Simulation summary

Crystal & Symmetry & Theory & Result \\
\hline
La$_3$RhPd$_2$Ga$_3$ & No. 189 & DFT (r2SCAN) & mass density 8.106 g/cm3; average distance from each atom to its closest neighbor 2.824 Å; lattice parameter along the a axis 7.238 Å; c 4.252 Å; ⟨d⟩ from the La site to its 13 NNs 3.300 Å \\
MgIn$_2$SnAs$_4$ & No. 1 & hybrid DFT (HSE06) & mass density 4.988 g/cm3; average distance from each atom to its closest neighbor 2.608 Å; lattice parameter along the a axis 7.422 Å; lattice constant b 7.425 Å; c 8.603 Å \\
CuScSeTe & No. 160 & DFT (r2SCAN) & mass density 4.833 g/cm3; average distance from each atom to its closest neighbor 2.578 Å; lattice parameter along the a axis 4.343 Å; c 19.88 Å; ⟨d⟩ from the Sc site to its 4 NNs 2.653 Å \\
TiNbCo$_5$Pt & No. 25 & DFT (r2SCAN) & mass density 10.85 g/cm3; average distance from each atom to its closest neighbor 2.523 Å; lattice parameter along the a axis 3.607 Å; lattice constant b 3.660 Å; c 7.312 Å; ⟨d⟩ from the Pt site to its 12 NNs 2.612 Å \\
Li2InBiCl6 & R-3 & hybrid DFT (HSE06) & mass density 3.104 g/cm3; average distance from each atom to its closest neighbor 2.637 Å; lattice parameter along the a axis 6.655 Å; c 23.03 Å; ⟨d⟩ from the Li site to its 6 NNs 2.617 Å \\
NiIrPt$_4$Al$_8$ & No. 10 & DFT (r2SCAN) & mass density 9.890 g/cm3; average distance from each atom to its closest neighbor 2.531 Å; lattice parameter along the a axis 7.233 Å; lattice constant b 4.214 Å; c 7.283 Å; conventional unit-cell parameter β 109.4 degrees \\
YNi$_5$Al$_2$ & No. 139 & DFT (r2SCAN) & mass density 7.006 g/cm3; average distance from each atom to its closest neighbor 2.500 Å; lattice parameter along the a axis 3.876 Å; c 13.77 Å; mean radius of the first coordination shell around the nickel site 2.685 Å \\
Ta2Co3Al3 & P4mm & DFT (r2SCAN) & mass density 9.460 g/cm3; average distance from each atom to its closest neighbor 2.558 Å; lattice parameter along the a axis 3.808 Å; c 7.502 Å; ⟨d⟩ from the Ta site to its 12 NNs 2.685 Å \\
ZrNiSi & P-62m & DFT (r2SCAN) & mass density 6.622 g/cm3; average distance from each atom to its closest neighbor 2.527 Å; lattice parameter along the a axis 6.365 Å; c 3.817 Å; ⟨d⟩ from the Ni site to its 12 NNs 2.748 Å \\
In3BP2As2 & Cmm2 & hybrid DFT (HSE06) & mass density 5.199 g/cm3; average distance from each atom to its closest neighbor 2.271 Å; lattice parameter along the a axis 7.949 Å; lattice constant b 8.050 Å; c 5.660 Å; ⟨d⟩ from the B site to its 4 NNs 2.109 Å \\
Y8AsP3Sb4 & I4/mmm & DFT (r2SCAN) & mass density 5.300 g/cm3; average distance from each atom to its closest neighbor 2.980 Å; lattice parameter along the a axis 8.455 Å; c 11.97 Å; ⟨d⟩ from the Y site to its 6 NNs 2.991 Å \\
ScNi$_3$Si$_2$ & No. 191 & DFT (r2SCAN) & mass density 5.949 g/cm3; average distance from each atom to its closest neighbor 2.398 Å; lattice parameter along the a axis 4.988 Å; c 3.590 Å; ⟨d⟩ from the Sc site to its 18 NNs 3.009 Å \\